Task: estimate the PBEsol on HSE06 geometries result for F on O's site next to La on Hf's site in HfZrO4 (Pc) (polar orthorhombic phase, Hf and Zr in alternate (001) planes, charge +1, spin 1/2, on the O site with 1 Hf and 2 Zr at a mean 2.11 Å, about C1 symmetry, nucleus: Zr with 7 O at 2.01 to 2.35 Å, 2.11 Å from the atom with the most spin) (remark: a lower, rearranged state exists).
Answer: CQ(⁹¹Zr) -15.3 MHz and N↑ − N↓ in the atom's Voronoi cell -0.007 electrons

Q: What does DFT-HSE06 give for Ni on Zr's site in monoclinic ZrO2 (P21/c) (charge +2, spin 1, about C1 symmetry, nucleus: Zr with 7 O at 2.03 to 2.38 Å, 2.38 Å from the atom with the most spin) (remark: not checked against measurements; a lower, rearranged state exists)?
A: The CQ(⁹¹Zr) is -49.9 MHz and the asymmetry parameter η is 0.20.